First-principles data

| Crystal | Symmetry | System | Method | Remark | Result |
|---|---|---|---|---|---|
| ZnPtF6 | R-3, #148 | holes in the valence band | HSE06 + spin-orbit coupling | The holes are so heavy that they may hop rather than move in bands, which the calculation assumes | maximum power factor divided by relaxation time at 300 K 9.6 ×10¹⁰ W/(m K² s); maximum power factor divided by relaxation time at 600 K 6.3 ×10¹⁰ W/(m K² s); maximum power factor divided by relaxation time at 900 K 4.5 ×10¹⁰ W/(m K² s) |
| Sr2Zn2O2SeS | P3m1, #156 | - | DFT (r2SCAN) | - | shortest Zn–O distance 1.89 Å; shortest Sr–O distance 2.41 Å; shortest Zn–S distance 2.43 Å; shortest Zn–Se distance 2.48 Å |
| LaYV2O8 | I-4m2, #119 | - | DFT (r2SCAN) | - | conduction-band Fröhlich electron–phonon coupling constant 2.95; polaron binding energy for electrons 187 meV; polaron-renormalized electron effective mass 2.3 m0; mean polar LO phonon energy 61 meV |
| K2Pd3S4 | Fddd, #70 | at 300 K | DFT (r2SCAN) | - | phonon thermal conductivity along the a axis 1.8 W m-1 K-1; LTC along the b-axis 1.9 W m-1 K-1; LTC along the c-axis 0.33 W m-1 K-1 |
| BaFe2P2 | I4/mmm, #139 | - | DFT (r2SCAN) | - | root-mean-square displacement of barium along the c axis at 298 K 0.100 Å; u_rms,⊥c(Ba, 298 K) 0.094 Å; root-mean-square displacement of iron along the c axis at 298 K 0.087 Å; u_rms,⊥c(Fe, 298 K) 0.075 Å; root-mean-square displacement of phosphorus along the c axis at 298 K 0.087 Å; u_rms,⊥c(P, 298 K) 0.080 Å |
| half-Heusler TmNiSb | - | - | DFT (r2SCAN) | signs depend on the cell's orientation | e14 0.31 C m⁻² |
| ZrSnSe4 | Imm2, #44 | at 600 K | r2SCAN+rVV10 | - | phonon thermal conductivity 1.5 W m-1 K-1; isotopically pure lattice thermal conductivity 1.5 W m-1 K-1; lattice thermal conductivity at a grain size of 100 nm 1.2 W m-1 K-1; thermal diffusivity α (lattice only) 0.95 mm²/s; CV per unit volume 1.55 MJ/(m³ K); heat-capacity-weighted relative anharmonic linewidth (% of phonon frequency) 7.2 |
| Ba4Bi3SbO12 | C2/m, #12 | electron transport | r2SCAN + spin-orbit coupling | The undoped crystal's own electrons and holes change the coefficient by 10 μV/K or more up to 10¹⁸ per cm³ at 900 K, and the second set's often at heavier doping and lower temperature too. Those values hang on the gap, and on giving electrons and holes the same relaxation time. r2SCAN usually makes a gap too narrow. HSE06 gives these bands a gap of 1.33 eV | peak thermoelectric power factor per relaxation time at 300 K for a thermopower magnitude of 100 μV/K or more 8.2 ×10¹⁰ W/(m K² s) |
| MgSnN2 | Pna21 | holes | r2SCAN + spin-orbit coupling | - | 300 K Seebeck coefficient when doped to 1e+18 carriers per cubic centimeter 540 uV/K; 300 K Seebeck coefficient when doped to 1e+19 carriers per cubic centimeter 344 uV/K; 300 K Seebeck coefficient when doped to 1e+20 carriers per cubic centimeter 171 uV/K; 300 K Seebeck coefficient when doped to 1e+21 carriers per cubic centimeter 90 uV/K |
| C2H6KN4O4P | Fdd2, #43 | - | DFT (r2SCAN) | signs depend on the cell's orientation | second-order nonlinear coefficient d32 -1.06 pm/V; second-order nonlinear coefficient d31 0.88 pm/V; second-order nonlinear coefficient d33 0.05 pm/V |
| Ag2HgSiSe2S2 | Fmm2 | - | HSE06 + spin-orbit coupling | - | Seebeck coefficient along a at zero doping and T = 600 K -237 uV/K; Seebeck coefficient along a at zero doping and T = 900 K -155 uV/K; b-axis Seebeck coefficient αb (undoped, T = 600 K) -752 uV/K; b-axis Seebeck coefficient αb (undoped, T = 900 K) -532 uV/K; thermopower S (undoped, c direction, 600 K) -932 uV/K; thermopower S (undoped, c direction, 900 K) -619 uV/K |
| CoGa2Se4 | I-4 | at 600 K | DFT (r2SCAN) | - | a-axis lattice thermal conductivity of a single 100 nm grain 2.6 W m-1 K-1; lattice thermal conductivity κL of an individual 100 nm crystallite along the b axis 2.6 W m-1 K-1; c-axis κph within one 100 nm crystallite 3.4 W m-1 K-1 |
| Al3CrS6 | R3, #146 | - | hybrid DFT (HSE06) | - | electronic part of the relative permittivity (εel) 6.55; refraction index 2.56; birefringence Δn 0.149; below-bandgap Fresnel reflectance 0.192; αe 27.4 Å³ per formula unit |
| monoclinic nickel diphosphide | - | - | DFT (r2SCAN) | - | mean onsite force constant of the nickel atoms 210 N/m; mean onsite force constant of the phosphorus atoms 240 N/m |
| Cu2CdSiSe2S2 | C2, #5 | - | r2SCAN + spin-orbit coupling | The undoped crystal's own electrons and holes change the coefficient by 10 μV/K or more up to 10¹⁸ per cm³ at 900 K, and the second set's often at heavier doping and lower temperature too. Those values hang on the gap, and on giving electrons and holes the same relaxation time. r2SCAN usually makes a gap too narrow. HSE06 gives these bands a gap of 1.85 eV | undoped electrical conductivity over relaxation time along the best-conducting direction at 600 K 0.00021 ×10¹⁸ per Ω m s; undoped electrical conductivity over relaxation time along the best-conducting direction at 900 K 0.013 ×10¹⁸ per Ω m s; second-largest eigenvalue of the σ/τ tensor at zero doping and 600 K 0.00021 ×10¹⁸ per Ω m s; second-largest eigenvalue of the σ/τ tensor at zero doping and 900 K 0.013 ×10¹⁸ per Ω m s; σ/τ (no doping, third principal direction, T = 600 K) 0.00018 ×10¹⁸ per Ω m s; σ/τ (no doping, third principal direction, T = 900 K) 0.011 ×10¹⁸ per Ω m s |
| Ba2OS | Pmn21, #31 | - | r2SCAN and r2SCAN+rVV10 | - | na 2.060; refractive index for light polarized along the b axis 2.072; n (E ∥ c) 2.070 |